Simulation summary

Calculations on monoclinic As1 O5 V2 in #12 with r2SCAN meta-GGA yield an enthalpy of formation of -2.03 eV per atom.
With r2SCAN+U+rVV10, we obtain for orthorhombic Fe2 Mg1 O4 (110) in #74 a surface energy of 1.66 J m⁻².
With a hydrogen-like model (on r2SCAN's band mass), we obtain for a Sb_Se center in rhombohedral Ge4 Se1 Sn1 Te4 in #160 (remark: a hydrogen-like estimate) an E_A − E_V of 0.00 eV and an energy separation between the deepest defect level and the nearest band edge of 0.00 eV.
With HSE06 hybrid DFT, we obtain for triclinic As1 Se2 Te1 in #1 a calculated minimum direct band gap of 1.14 eV.
Calculations on monoclinic Mo3 O10 Rb2 in #15 with r2SCAN meta-GGA yield an enthalpy of formation of -2.21 eV per atom.
Measurements on Cd0.8Zn0.2Te (alloy, F-43m) find an optical gap of 1.57 eV (300 K, transmission cut-on energy, optical transmission). With HSE06 hybrid DFT, we obtain for tetragonal Cd4 Te5 Zn1 in #82 a calculated minimum direct band gap of 1.69 eV and a calculated SOC-corrected band gap of 1.39 eV.
With r2SCAN meta-GGA, we obtain for a neutral v_O center in monoclinic Cu1 Na4 O6 Te1 in #13 a change in total cell magnetization due to one vacancy of 0.00 μB.
With r2SCAN meta-GGA, we obtain for tetragonal Cd1 Ga1 In1 Te4 in #82 a shear modulus G of 16.2 GPa and a Young's modulus of 40.8 GPa.
Calculations on orthorhombic In1 O4 W1 in #65 with r2SCAN meta-GGA yield a shear modulus G of 90 GPa and a Young's modulus of 238 GPa.
Calculations on CsBaI3 in Pnma with r2SCAN+rVV10 yield a V/N of 48.2 Å3/atom.
Calculations on MoNi5 in P-62m with r2SCAN meta-GGA yield a ρ_calc of 9.64 g/cm^3, a formation energy with respect to competing phases of 44 meV per atom, an atomisation energy per atom of 4.81 eV per atom and a Fermi-level density of states of 1.09 per eV per atom.
Calculations on a neutral v_Ir center in rhombohedral Ir3 La6 Pt1 in #146 (Ir-rich) with r2SCAN meta-GGA yield an E_f of 1.69 eV.
With r2SCAN meta-GGA, we obtain for Mn4Ni15Sb in P4/mmm a shear modulus G of 95 GPa and a Young's modulus of 244 GPa.
As measured, CdAs2 (I4122) has a formation enthalpy of -18 kJ/mol. With HSE06 hybrid DFT, we obtain for CdAs2 in P41212 an enthalpy of formation of -0.14 eV per atom.
With r2SCAN meta-GGA, we obtain for tetragonal Au4 V1 in #87 an enthalpy of formation of -0.09 eV per atom.
Calculations on hexagonal Nd1 Rh6 Sb4 in #187 with r2SCAN meta-GGA yield a ρ_calc of 10.29 g/cm^3, a formation energy with respect to competing phases of -8 meV per atom and a Fermi-level density of states of 0.52 per eV per atom.